First-principles data

According to harmonic phonons in HSE06 (as a correction to r2SCAN's), zircon-type ScVO4 (I41/amd) has a mean phonon frequency by HSE06 of 405 cm⁻¹, a zero-point energy by HSE06 of 75.3 meV per atom, a lowest phonon among the waves that double the cell (negative if imaginary) by HSE06 of 78 cm⁻¹, a top of the phonon spectrum by HSE06 of 1005 cm⁻¹, a mean force constant of O by HSE06 of 258 N/m and a mean frequency of O's phonons by HSE06 of 440 cm⁻¹.
At the harmonic phonons in HSE06 (as a correction to r2SCAN's) level, ilmenite magnesium metatitanate shows a mean phonon frequency by HSE06 of 406 cm⁻¹, a zero-point energy by HSE06 of 75.5 meV per atom, a lowest phonon among the waves that double the cell (negative if imaginary) by HSE06 of 132 cm⁻¹, a top of the phonon spectrum by HSE06 of 813 cm⁻¹, a root-mean-square displacement of Ti along one axis at 0 K by HSE06 of 0.0377 Å and a mean force constant of Ti by HSE06 of 415 N/m.
At the harmonic phonons in HSE06 (as a correction to r2SCAN's) level, monoclinic ordered BeSnAs1.5P0.5 (C2) shows a mean phonon frequency by HSE06 of 260 cm⁻¹, a zero-point energy by HSE06 of 48.3 meV per atom, a lowest phonon among the waves that double the cell (negative if imaginary) by HSE06 of 63 cm⁻¹, a top of the phonon spectrum by HSE06 of 570 cm⁻¹, a mean force constant of Sn by HSE06 of 190 N/m and a mean frequency of Sn's vibrations by HSE06 of 144 cm⁻¹.
According to harmonic phonons in HSE06 (as a correction to r2SCAN's), tetragonal ordered BeSe0.5S0.5 (P-4m2) has a mean phonon frequency by HSE06 of 370 cm⁻¹, a zero-point energy by HSE06 of 68.8 meV per atom, a lowest frequency by HSE06 among the waves that double the primitive cell (negative if imaginary) of 108.1 cm⁻¹ and a top of the phonon spectrum by HSE06 of 655 cm⁻¹.
According to harmonic phonons in HSE06 (as a correction to r2SCAN's), rhombohedral ZrAg2TeO6 (R-3) has a mean phonon frequency by HSE06 of 317 cm⁻¹, a zero-point energy by HSE06 of 59.0 meV per atom, a lowest phonon among the waves that double the cell (negative if imaginary) by HSE06 of 65 cm⁻¹, a top of the phonon spectrum by HSE06 of 844 cm⁻¹, a root-mean-square displacement of Zr along one axis at 0 K by HSE06 of 0.0324 Å and a mean force constant of Zr by HSE06 of 288 N/m.
According to harmonic phonons in HSE06 (as a correction to r2SCAN's), orthorhombic distrontium germanide has a mean phonon frequency by HSE06 of 102 cm⁻¹, a zero-point energy by HSE06 of 18.9 meV per atom, a lowest phonon among the waves that double the cell (negative if imaginary) by HSE06 of 32 cm⁻¹, a top of the phonon spectrum by HSE06 of 168 cm⁻¹, a root-mean-square displacement of Ge along one axis at 0 K by HSE06 of 0.0491 Å and a mean force constant of Ge by HSE06 of 58 N/m.
According to harmonic phonons in HSE06 (as a correction to r2SCAN's), tetragonal Zr3GeO8 (I-42m) has a mean phonon frequency by HSE06 of 396 cm⁻¹, a zero-point energy by HSE06 of 73.7 meV per atom, a lowest phonon among the waves that double the cell (negative if imaginary) by HSE06 of 44 cm⁻¹, a top of the phonon spectrum by HSE06 of 810 cm⁻¹, a root-mean-square displacement of Zr along one axis at 0 K by HSE06 of 0.0327 Å and a mean force constant of Zr by HSE06 of 352 N/m.
At the harmonic phonons in HSE06 (as a correction to r2SCAN's) level, hexagonal lithium peroxide (P6_3/mmc) shows a mean phonon frequency by HSE06 of 402 cm⁻¹, a zero-point energy by HSE06 of 74.7 meV per atom, a lowest phonon among the waves that double the cell (negative if imaginary) by HSE06 of 82 cm⁻¹, a top of the phonon spectrum by HSE06 of 908 cm⁻¹, a root-mean-square displacement of Li along one axis at 0 K by HSE06 of 0.0838 Å and a mean force constant of Li by HSE06 of 74 N/m.
According to harmonic phonons in HSE06 (as a correction to r2SCAN's, with PBEsol+U's Born charges), double perovskite Ba2MnWO6 (Fm-3m) has a mean phonon frequency by HSE06 of 293 cm⁻¹, a zero-point energy by HSE06 of 54.6 meV per atom, a lowest phonon among the waves that double the cell (negative if imaginary) by HSE06 of 73 cm⁻¹, a top of the phonon spectrum by HSE06 of 836 cm⁻¹, a root-mean-square displacement of O along one axis at 0 K by HSE06 of 0.0611 Å and a mean force constant of O by HSE06 of 183 N/m.
According to harmonic phonons in HSE06 (as a correction to r2SCAN's), tetragonal Cu2SrS2 (I4_1/amd) has a mean phonon frequency by HSE06 of 167 cm⁻¹, a zero-point energy by HSE06 of 31.0 meV per atom, a lowest frequency by HSE06 among the waves that double the primitive cell (negative if imaginary) of 32.6 cm⁻¹ and a top of the phonon spectrum by HSE06 of 405 cm⁻¹.
At the harmonic phonons in HSE06 (as a correction to r2SCAN's) level, monoclinic ZnAg2SiSe2S2 (C2) shows a mean phonon frequency by HSE06 of 185 cm⁻¹, a zero-point energy by HSE06 of 34.3 meV per atom, a lowest phonon among the waves that double the cell (negative if imaginary) by HSE06 of 30 cm⁻¹ and a top of the phonon spectrum by HSE06 of 523 cm⁻¹.
At the harmonic phonons in HSE06 (as a correction to r2SCAN's) level, monoclinic MgTeO4 (P2/c) shows a mean phonon frequency by HSE06 of 425 cm⁻¹, a zero-point energy by HSE06 of 79.1 meV per atom, a lowest phonon among the waves that double the cell (negative if imaginary) by HSE06 of 92 cm⁻¹, a top of the phonon spectrum by HSE06 of 868 cm⁻¹, a root-mean-square displacement of O along one axis at 0 K by HSE06 of 0.052 Å and a mean force constant of O by HSE06 of 270 N/m.
According to harmonic phonons in HSE06 (as a correction to r2SCAN's), orthorhombic GaVO4 (gallium vanadate) (Cmcm) has a mean phonon frequency by HSE06 of 422 cm⁻¹, a zero-point energy by HSE06 of 78.5 meV per atom, a lowest phonon among the waves that double the cell (negative if imaginary) by HSE06 of 91 cm⁻¹, a top of the phonon spectrum by HSE06 of 1064 cm⁻¹, a root-mean-square displacement of O along one axis at 0 K by HSE06 of 0.0554 Å and a mean force constant of O by HSE06 of 272 N/m.
According to harmonic phonons in HSE06 (with PBEsol+U's Born charges), alpha-Cu3V2O8 (P-1) has a mean phonon frequency by HSE06 of 392 cm⁻¹, a zero-point energy by HSE06 of 72.9 meV per atom, a lowest phonon among the waves that double the cell (negative if imaginary) by HSE06 of 30 cm⁻¹, a top of the phonon spectrum by HSE06 of 1011 cm⁻¹, a mean force constant of O by HSE06 of 263 N/m and a mean frequency of O's phonons by HSE06 of 457 cm⁻¹.
At the harmonic phonons in HSE06 (as a correction to r2SCAN's, with PBEsol+U's Born charges) level, orthorhombic CrFeMgO4 (Imma) shows a mean phonon frequency by HSE06 of 398 cm⁻¹, a zero-point energy by HSE06 of 74.1 meV per atom, a lowest phonon among the waves that double the cell (negative if imaginary) by HSE06 of 106 cm⁻¹, a top of the phonon spectrum by HSE06 of 699 cm⁻¹, a root-mean-square displacement of Mg along one axis at 0 K by HSE06 of 0.0483 Å and a mean force constant of Mg by HSE06 of 192.7 N/m.
According to harmonic phonons in HSE06 (with PBEsol+U's Born charges), triclinic W3AlO8 (P-1) has a mean phonon frequency by HSE06 of 410 cm⁻¹, a zero-point energy by HSE06 of 76.3 meV per atom, a lowest phonon among the waves that double the cell (negative if imaginary) by HSE06 of 51 cm⁻¹, a top of the phonon spectrum by HSE06 of 859 cm⁻¹, a root-mean-square displacement of O along one axis at 0 K by HSE06 of 0.0505 Å and a mean force constant of O by HSE06 of 257 N/m.